Calculated properties

CoFe7B4 (Amm2) / DFT-PBEsol / volume per atom: 8.6 Å3/atom
Pd2Cu2Sn (C2/m, #12) / rev-vdW-DF2 / DOS within ~0.2 eV of E_F: 0.392 states/eV per atom
TaMnPt2 (I4/mmm) / DFT (LDA) / heat of formation: -0.51 eV atom⁻¹
Mg4MnSe4Te (I-4) / DFT-PBEsol / volume per atom: 27.0 Å3/atom
Fe2Ni9Pb (P4/mmm, #123) / optB88-vdW / DOS within ~0.4 eV of E_F: 0.876 states/eV per atom / spin polarization P close to the Fermi level: -44.55 % / max. atomic spin moment m_s: 2.841 Bohr magnetons
BaYAs (I4/mmm, #139) / PET-MAD-S 1.6 (machine-learned potential) / C44: 20.29 GPa / Poisson's ratio from the Hill-averaged bulk and shear moduli: 0.269 / speed of sound (longitudinal, polycrystalline): 3.701 km s⁻¹ / shear sound speed (polycrystalline): 2.080 km s⁻¹ / Θ_D (elastic): 218.6 K
SrMgAg5 (I-4m2, #119), +1% (001) biaxial strain / PET-MAD-S 1.6 (machine-learned potential) / energy difference ΔE with respect to the unstrained lattice: 1.663 meV atom⁻¹ / mean in-plane normal stress in the tension-positive convention: 1.265 GPa
VCr7 (I4/mmm, #139) / DFT (LDA) / DOS within ~0.2 eV of E_F: 0.621 states/eV per atom